## C_i near the SiO$_{2}$/4H-SiC interface, polar (0001) and (000-1) faces, interface 1 of 4H-SiC(0001) (Si face) with SiO$_{2}$, 4.2 Å into the 4H-SiC, 1 C + 2 Si neighbours bonded for q = +2, 1 C + 3 Si for q = -2
HSE06 results
remark: one site in one model; a lower state of another sort isn't counted; its depth differs with its charge; this method missed its lab check
transition level above valence band of 4H-SiC (0/-1): 2.60 eV
transition level below conduction band of 4H-SiC (0/-1): 0.53 eV
transition level above valence band of amorphous SiO2 (0/-1): 4.72 eV
transition level below conduction band of amorphous SiO2 (0/-1): 2.75 eV